Calculated properties

[r²SCAN+rVV10] α-cristobalite SiO2(101) with 4.9 single Si-OH groups per nm², reaction O-H* + SiH(NMe2)3 → O-Si(NMe2)3* + H2 (first ligand exchange), 1.63 nm² supercell (remark: this method missed its lab check on barriers): E_a from the adsorbed state = 1.78 eV, relative energy of the transition state (zero = separated reactants) = 0.79 eV, backward barrier from the adsorbed products = 2.74 eV, energetic span of the reaction path, desorption included (largest rise from any state to a later one) = 1.78 eV
[transition-state theory on optB88-vdW//r²SCAN+rVV10] clean (0001) facet of Ru, reaction Hf(NMe2)4 → Hf(NMe2)3* + NMe2* (Hf(NMe2)4 = tetrakis(dimethylamido)hafnium) at a full inhibitor layer of C6H6 (bound by C6H6 → C6H6*; 2.5 per nm²), less one molecule per cell,, 1.57 nm² supercell, gas pressure 10 Pa (remark: not checked against measurements; the inhibitors move aside, over an unknown barrier; with estimated vibrations): lg(k/s⁻¹) for the reaction starting from the adsorbed state, 250 °C = 8.5
[RPBE] the Σ55 (9-52)[11-2] symmetric tilt grain boundary in bcc Mo (remark: not checked against measurements): interfacial work of separation = 3.84 J/m²
[r²SCAN+rVV10] t-phase Hf0.5Zr0.5O2 (P42/nmc) with 6.25% La (cation-site basis) and 1.56% compensating O vacancies (O-site basis), -1% biaxial strain relative to the polar phase's (001) plane, lowest-energy orientation for this phase, one Hf15Zr15La2O63 SQS cell (remark: the tetragonal cell is distorted, and is tetragonal only on average): ρ = 8.225 g/cm³, effective polar-mode frequency = 186 cm-1